First-principles data

HSE06+D3(BJ) run on β-As2Te3 (R-3m), -3% uniaxial strain along [0001] finished: energy relative to the unstrained cell = 4.568 meV/atom, uniaxial stress, positive in tension = -1.833 GPa
r²SCAN run on triclinic ordered ZnGePSb0.5As0.5 (P1), under biaxial strain of +0.8% in the (001) plane finished: lowest optical phonon at the zone centre (negative if imaginary) = 77.13 cm⁻¹